Calculated properties

ZrTi3S8 (space group C2/m, no. 12) was studied in r2SCAN+D3(BJ), where its computed energy gap equals 0.31 eV. MgZrCu (space group P4/nmm) was studied in HSE06 hybrid DFT, where its lowest optical-branch frequency at the BZ center (negative for an imaginary mode) equals 98.11 1/cm. Sr2PtCu (space group P63/mmc, no. 194) (-3% biaxial strain in the (0001) plane) was studied in r2SCAN meta-GGA, where its lattice constant a equals 4.232 Å, its c-axis length equals 15.86 Å, its mass density equals 5.855 g/cc, its average nearest-neighbour interatomic distance equals 2.803 Å, its shortest Pt–neighbor distance in the first coordination shell equals 2.444 Å and its largest Pt–ligand distance in the first coordination shell equals 2.444 Å. Ag3CuRu2 (space group Amm2, no. 38) was studied in OFR2 (remark: doubtful: it includes the strain energy of another functional's geometry), where its ΔE_f equals 0.57 eV atom⁻¹. ZnNi3S4 (space group P-43m, no. 215) was studied in WC, where its mean density of states in a window of roughly ±0.2 eV centred on E_F equals 0.887 states/eV per atom, its isotropic shear modulus μ (Hill approximation) equals 24.75 GPa, its Hill Young's modulus E_H equals 64.66 GPa, its elastic stiffness constant C11 equals 92.24 GPa, its elastic stiffness constant C12 equals 37.22 GPa and its elastic stiffness constant C44 equals 23.07 GPa. Zr2VS2Se4 (space group P3m1) was studied in r2SCAN+D3(BJ), where its volume per atom equals 22.9 Å³ per atom. Within DFT (PBEsol), half-Heusler TiCoAs (space group F-43m, no. 216) is found to have a mass density of 7.107 g/cc, an average nearest-neighbour interatomic distance of 2.398 Å, a lattice constant a of 5.538 Å and an average of the 4 shortest interatomic distances from the As site of 2.398 Å. Ca6SO2F6 (space group P-31m, no. 162) was studied in r2SCAN+D3(BJ), where its elastic stiffness constant C33 equals 136.7 GPa, its elastic stiffness constant C44 equals 58.33 GPa and its ν (Hill average) equals 0.279. Within DFT (PBEsol), La4Cu4O4SSe3 (space group P4mm, no. 99) (+1.6% uniaxial strain along [110]) is found to have a volume per atom of 17.3 Å³ per atom. Within r2SCAN+rVV10, MoSn2S6 (space group P-31m) is found to have a volume per atom of 21.9 Å³ per atom. NaCl-type baria (+4.5% shear strain between [001] and [110]) was studied in r2SCAN meta-GGA (remark: doubtful), where its hole effective mass (harmonic mean over directions) equals 1.013 m_0. Mg2Mn2S3Se (space group Cm, no. 8) was studied in TASK, where its maximum site-projected spin moment equals 4.506 μ_B. Within HSE06 hybrid DFT, Ti2SiGeO8 (space group I-4m2, no. 119) (on the lattice of Zr2SiGeO8) is found to have an average nearest-neighbour interatomic distance of 1.783 Å and an average of the 8 shortest interatomic distances from the Ti site of 2.181 Å. BaCd2 (space group Imma) was studied in HLE17, where its mean density of states in a window of roughly ±0.4 eV centred on E_F equals 0.845 states/eV per atom. Within PET-OMAD-S (machine-learned potential), Sn4ZnTe5 (space group I4, no. 79) is found to have a bulk modulus of 40 GPa. Within r2SCAN meta-GGA, wurtzite SiGe is found to have a volume per atom of 21.3 Å³ per atom.